Computed values

DFT (LDA) gives the (100) surface of NiCu2 (C2/m) (11.4 Å film) a theoretical band gap of 0.00 eV.

DFT (r2SCAN) predicts that Hf₂CoNi₂PtSi₄ (Cm) (remark: doubtful: it includes the strain energy of another functional's geometry) has a formation energy of -0.76 eV/atom.

PET-OMAD-S (machine-learned potential) gives the (100) surface of RhAuPb4 (I422) (7.0 Å film) a surface energy of 0.45 J/m2.

WC gives the ordered Mg₀.₂₅Cd₀.₂₅Zn₀.₅Te (010) surface (Cm) (t_film = 11.2 Å) an electron affinity of 3.76 eV.

PBE+D3(BJ) gives a sheet of ordered In₀.₅Ga₀.₅S₀.₅Se₀.₅ (R3m) (N = 2 layers) (remark: doubtful) an electron affinity of 4.63 eV.

DFT (LDA) gives a N-for-O substitution in a sheet of Tl₂O (thallium(I) oxide) (with 25% nitrogen) a work function of 4.91 eV.

In experiments on PbTe (Fm-3m), the ionisation energy is 5 eV (photoemission threshold). DFT (PBEsol) gives the (001) surface of rock-salt PbTe (Fm-3m) (12.9 Å film) an ionization potential of 4.56 eV.

DFT (PBEsol) predicts that a neutral C vacancy defect (next to 1 Si and 3 Ta) in TaSiC₂ (P6₃mc) (32-atom supercell) has a density of states within about 0.4 eV of the Fermi level of 0.342 states/eV per atom.

AM05 gives a neutral Hf vacancy defect in polar orthorhombic hafnium oxide (Pca2₁) (24-atom supercell) (remark: doubtful: the moment doesn't fit the electron count, so bands are partly filled on this k-mesh) a net spin moment of the cell of 1.056 μB and a largest spin moment on one atom of 0.535 μB.

hybrid DFT (HSE06) predicts that the ordered K₀.₈Na₀.₂Cl (100) surface (C2/m) (t_film = 6.4 Å) has an ionization potential of 5.92 eV.

PBE+D3(BJ) gives ordered SnS₁.₄Se₀.₆ (Cm) a hole mass (harmonic mean over directions) of 0.515 m_e.

DFT (LDA) gives HfZr₂N₃ (I4/mmm) a density of states within about 0.4 eV of the Fermi level of 0.300 states/eV per atom.

revTPSS predicts that a neutral O vacancy defect (site 7 of 8) in ordered Hf₀.₂₅Zr₀.₅Ti₀.₂₅O₂ (Cm) (36-atom cell, chemical potentials of the pure elements) (remark: doubtful: it includes the strain energy of another functional's geometry) has a formation energy of 5.94 eV.

vdW-DF2 predicts that the thortveitite-type indium germanate (110) surface (C2/m) (t_film = 15.7 Å) has an ionization potential of 7.55 eV.

DFT (PBEsol) predicts that a neutral Ni vacancy defect in LiAlNi₄Se₈ (I4̄m2) (28-atom supercell) has a mean outward shift of the defect site's first shell of neighbours of 0.006 Å and a largest shift of a host atom of 0.654 Å.

DFT (LDA) gives a (100) film of NiSi (about 8 Å thick) a work function of 4.87 eV.

rev-vdW-DF2 gives an As-for-Te substitution (next to 3 Ga) in Ge₂SbGaTe₅ (P3m1) (with 20% arsenic) a density of states within about 0.4 eV of the Fermi level of 0.396 states/eV per atom.

DFT (PBEsol) gives an Au-for-Cu substitution in NiCuSi (F4̄3m) (substitution level 1/8) a lattice constant a of 5.409 Å, a mean distance from the doped site to its 4 nearest neighbours of 2.423 Å and a change in volume per atom of 2.201 %.

MS2 predicts that Ta₄CN (P2₁/m) has a density of states within about 0.4 eV of the Fermi level of 0.360 states/eV per atom.

MACE-MPA-0 (machine-learned potential) gives NiIn4 (Ccce) (remark: doubtful: the cell is unstable against strain in DFT) a bulk modulus of 41 GPa.

DFT (PBE) gives Ge₂BiSb₃Te₈ (P1) a lattice constant a of 4.350 Å, a lattice constant b of 7.495 Å and a lattice constant c of 13.68 Å.

HSE06@PBE predicts that Li₂NbBiO₆ (R3̄) has a theoretical band gap of 2.69 eV.

DFT (PBE) gives the CuPt-ordered GaP₀.₅As₀.₅ (112̄0) surface (R3m) (t_film = 11.8 Å) a surface energy of 0.63 J/m2.

r²SCAN+D3(BJ) predicts that wurtzite indium nitride (P6₃mc) has a theoretical gap between filled and empty levels of 0.075 eV.